## L12 TiZn$_3$ (Pm$\bar{3}$m)
PBEsol+DMFT results
largest lasting moment of a d shell in the paramagnet: 0.483 μB
largest instantaneous moment of a d shell: 1.841 μB
mass enhancement of the quasiparticles: 1.329